## amorphous SiO2 with 4.1 OH per nm², C atom (in a molecule with no bond to the surface; bonded to 3 H and C) of intact adsorbed butanal, coverage 0.69 per nm²
HSE06 ΔSCF on r2SCAN+rVV10 geometries results
remark: its lab check passed, but had no case like this; one small patch, and a learned potential made the glass; the surface is metastable, as it has a lower form; at best metastable, as a reacted form is lower
C 1s core-electron binding energy (CEBE) from the adsorbate-free substrate's vacuum level on a scale anchored to one measured line: 289.92 eV